Within r2SCAN, InIr4Se8(001) [F-43m] (5.3 Å thin film) is found to have a N(E) within ~0.2 eV of EF of 0.602 states/eV per atom.
Within r2SCAN, ZnNiY2O6(11-20) [R-3] (10.9 Å thin film) is found to have a CBM depth below vacuum of 5.71 eV.
A substitutional bismuth impurity at the magnesium site (BiMg) (4-fold site) in Mg4RbSb3 [R-3m] (substitution level 1/16) was studied in PBEsol (remark: doubtful: the moment doesn't fit the electron count, so bands are partly filled on this k-mesh), where its net spin magnetic moment per cell equals 0.525 μ_B and its largest single-site spin moment (m_max) equals 0.100 μ_B.
Within SevenNet-l3i5 (machine-learned potential), InTiMg4 [Amm2] is found to have a formation enthalpy of 0.08 eV atom⁻¹.
The (100) surface of IrB2 (iridium diboride) [Pmmn] (4.7 Å thin film) was studied in HSE06 (remark: doubtful), where its vacuum work function equals 5.86 eV.
Within rMS-RPBEl, the (11-20) surface of YNiCuZn [R3m] (8.3 Å film) is found to have a N(E) within ~0.2 eV of EF of 0.594 states/eV per atom.
Within r2SCAN, the (010) surface of Fe5PtPdNi3 [Amm2] (7.2 Å film) is found to have a N(E) within ~0.2 eV of EF of 0.786 states/eV per atom, an electron spin polarization in an energy window around EF of -67.19 % and a largest single-site spin moment (m_max) of 3.218 μ_B.
Neutral aluminum on the arsenic site (AlAs) (site 3 of 5) in Al4In4As5Sb3 [Cm] (32-atom simulation cell, with respect to the elemental phases) was studied in r²SCAN+D4+SOC (remark: doubtful: it includes the strain energy of another functional's geometry), where its formation enthalpy equals 2.08 eV.
Within r2SCAN, a neutral vacant magnesium site (VMg) in Sn3MgCa4 [C2/c] (32-atom simulation cell, with respect to the elemental phases) (remark: doubtful: it includes the strain energy of another functional's geometry) is found to have a formation enthalpy of 1.92 eV.
Zr2B(11-20) [R3m] (9.5 Å thin film) was studied in r2SCAN, where its calculated band gap equals 0.00 eV.
Within SevenNet-l3i5 (machine-learned potential), Pt3Zn2 [R-3m] is found to have a G_Hill of 49.95 GPa, a Hill-averaged Young's modulus of 136.6 GPa, an elastic tensor component C11 of 240.7 GPa, an elastic tensor component C12 of 135.7 GPa, an elastic tensor component C13 of 120.1 GPa and an elastic tensor component C33 of 312.3 GPa.
Within PBEsol, Eu substituting for Sr (next to 2 Pd and 10 Sn) in Sr2PdSn3 [Fmmm] (12.5% Eu) is found to have a unit-cell parameter a of 8.973 angstrom, a length of lattice vector b of 9.373 angstrom, a length of lattice vector c of 16.23 angstrom, an average of the 12 shortest interatomic distances from the doping site of 3.506 angstrom and a change in average atomic volume of -1.459 %.
Sn2FeSrBa2O9 [P3m1] was studied in r2SCAN, where its mass per unit volume equals 6.688 g/cm^3, its average distance from each atom to its closest neighbor equals 2.156 angstrom, its unit-cell parameter a equals 5.717 angstrom, its length of lattice vector c equals 7.013 angstrom, its average distance between Sr and its 12 nearest neighbours equals 2.839 angstrom and its average distance between Ba and its 12 nearest neighbours equals 2.872 angstrom.
Neutral silver on the aluminum site (AgAl) (next to 4 Ag, 4 Al and 4 Mn) in Al3AgMn2 [P4/mmm] (24-atom supercell) was studied in r2SCAN, where its N(E) within ~0.4 eV of EF equals 0.441 states/eV per atom, its electron spin polarization in an energy window around EF equals -18.39 %, its net spin magnetic moment per cell equals 21.66 μ_B and its largest single-site spin moment (m_max) equals 2.940 μ_B.
Within PBEsol, Ti5Sb(010) [Cmmm] (19.5 Å thin film) is found to have a N(E) within ~0.2 eV of EF of 1.446 states/eV per atom.
Within r2SCAN, a slab model of the (100) surface of Ir2SrSi2 (~8 Å thick, indexed on the ordered crystal's axes, outermost Ir replaced by Co) is found to have a N(E) within ~0.2 eV of EF of 0.633 states/eV per atom.
A substitutional arsenic impurity at the antimony site (AsSb) in Sc4SbTe3 [Cmmm] (substitution level 1/4) was studied in r²SCAN+SOC, where its N(E) within ~0.4 eV of EF equals 0.638 states/eV per atom.
Sn substituting for Ta in M-type GdTaO4 [C2/c] (1 in 4) was studied in r2SCAN, where its net spin magnetic moment per cell equals 27 μ_B and its largest single-site spin moment (m_max) equals 6.927 μ_B.
Within GLLB-SC, a 2D slab of SnZrS4 [C2/c] (number of layers: 1) is found to have an electron band mass of 0.53 m_0.
Hf substituting for Zr in Ba2ScZrO6 [Fm-3m] (1 in 4) was studied in PBEsol, where its substitution energy equals -0.24 eV.
Within HSEsol, ZrHg3Se2Br6(001) [P21/c] (20.3 Å thin film) is found to have a calculated direct gap Eg,dir of 2.291 eV.
Within LDA, a neutral Ca interstitial in Ca3MgIn12 [P4/mmm] (32-atom cell, from the pure elements) (remark: doubtful: it includes the strain energy of another functional's geometry) is found to have a formation enthalpy of -0.56 eV.
Within PBEsol, CoY3Te [P21/m] is found to have a bulk modulus of 64 GPa.
A substitutional manganese impurity at the iron site (Mn_Fe) in FeV3 [Pm-3n] (substitution level 1/8) was studied in HSE06, where its substitution energy equals 0.73 eV.